Ca(H2SO4)(SO4)·H2O (P-1) by r²SCAN+rVV10 -> theoretical density 2.30 g/cm3, cohesive energy of the solid 4.36 eV/atom
V2CaAs2 (I4/mmm) by DFT (r2SCAN) -> theoretical density 5.26 g/cm3, E_hull (compound itself excluded from the hull) 82 meV/atom, cohesive energy of the solid 4.22 eV/atom, density of states at the Fermi level 0.54 per eV per atom
thorium(IV) selenide (ThSe2) (P-62m) by r²SCAN+rVV10 -> theoretical density 8.54 g/cm3, E_hull (compound itself excluded from the hull) 7 meV/atom, cohesive energy of the solid 5.95 eV/atom; vs experiment: ThSe2 (PbCl2 type, Pnma): density = 8.5 g/cm³ (X-ray density, X-ray diffraction)
Fe3CoKO7 (P3) by r²SCAN+U -> theoretical density 4.01 g/cm3
VNiF8 (P-1) by r²SCAN+U -> theoretical density 3.33 g/cm3
Ga2Mn5O8 (I-4) by r²SCAN+U -> theoretical density 4.50 g/cm3
PdK2Te2 (Immm) by DFT (PBE) -> theoretical density 4.33 g/cm3, E_hull (compound itself excluded from the hull) -21 meV/atom, cohesive energy of the solid 2.87 eV/atom
Pb3Ag2Se4 (R-3m) by r²SCAN+rVV10 -> theoretical density 8.10 g/cm3, E_hull (compound itself excluded from the hull) 17 meV/atom, cohesive energy of the solid 3.41 eV/atom
Pt5Sc3 (P63/mmc) by DFT (PBE) -> theoretical density 13.48 g/cm3, E_hull (compound itself excluded from the hull) 360 meV/atom, cohesive energy of the solid 5.79 eV/atom, density of states at the Fermi level 0.65 per eV per atom
LiAlS2 (P41212) by DFT (r2SCAN) -> theoretical density 1.98 g/cm3, E_hull (compound itself excluded from the hull) 31 meV/atom, cohesive energy of the solid 4.21 eV/atom
GaZn2CuSe4 (P-42c) by r²SCAN+rVV10 -> theoretical density 5.48 g/cm3, E_hull (compound itself excluded from the hull) 9 meV/atom, cohesive energy of the solid 3.35 eV/atom
Ca3Ni6B2 (R-3m) by DFT (PBE) -> theoretical density 4.89 g/cm3, E_hull (compound itself excluded from the hull) 86 meV/atom, cohesive energy of the solid 4.50 eV/atom, density of states at the Fermi level 0.25 per eV per atom
Ta4C2N (P-3m1), spin polarisation off by DFT (r2SCAN) -> theoretical density 14.94 g/cm3, cohesive energy of the solid 8.22 eV/atom, density of states at the Fermi level 0.437 per eV per atom
URb2PoO6 (Fm-3m) by DFT (r2SCAN) -> theoretical density 7.27 g/cm3, E_hull (compound itself excluded from the hull) 3 meV/atom, cohesive energy of the solid 4.93 eV/atom
chromic arsenite (CrAsO3) (P-31c) by r²SCAN+U+rVV10 -> theoretical density 4.50 g/cm3, E_hull (compound itself excluded from the hull) -2 meV/atom
AuScGe (F-43m) by DFT (r2SCAN) -> theoretical density 8.62 g/cm3, E_hull (compound itself excluded from the hull) 11 meV/atom, cohesive energy of the solid 4.55 eV/atom
Co4Nb4Si7 (I4/mmm) by DFT (r2SCAN) -> theoretical density 6.92 g/cm3, E_hull (compound itself excluded from the hull) -38 meV/atom, cohesive energy of the solid 5.79 eV/atom, density of states at the Fermi level 0.50 per eV per atom
sodium monophosphide (NaP) (P21/c) by DFT (r2SCAN) -> theoretical density 2.17 g/cm3, E_hull (compound itself excluded from the hull) -25 meV/atom, cohesive energy of the solid 2.75 eV/atom
NiLi2As (P4/nmm) by DFT (r2SCAN) -> theoretical density 4.89 g/cm3, E_hull (compound itself excluded from the hull) 145 meV/atom, cohesive energy of the solid 3.15 eV/atom, density of states at the Fermi level 0.43 per eV per atom
aluminum oxide hydroxide (AlO(OH)) (P21) by r²SCAN+rVV10 -> theoretical density 2.84 g/cm3, E_hull (compound itself excluded from the hull) 224 meV/atom, cohesive energy of the solid 5.27 eV/atom; vs experiment: AlO(OH) (diaspore, Pnma): density = 3.44 g/cm³ (298 K)
NbRh2Zn (Fm-3m) by DFT (PBE) -> theoretical density 10.10 g/cm3, E_hull (compound itself excluded from the hull) -50 meV/atom, cohesive energy of the solid 5.36 eV/atom, density of states at the Fermi level 0.80 per eV per atom
Th2Zn2Ba5O11 (I4/mmm) by DFT (r2SCAN) -> theoretical density 7.18 g/cm3, E_hull (compound itself excluded from the hull) 36 meV/atom, cohesive energy of the solid 5.79 eV/atom
Ta2CSb2 (P-3m1), no spin by r²SCAN+rVV10 -> theoretical density 10.74 g/cm3, cohesive energy of the solid 6.34 eV/atom, density of states at the Fermi level 0.416 per eV per atom
NaNO2 (C2/c) by DFT (r2SCAN) -> theoretical density 2.21 g/cm3, E_hull (compound itself excluded from the hull) 30 meV/atom, cohesive energy of the solid 3.82 eV/atom; vs experiment: NaNO2 (Imm2): density = 2.17 g/cm³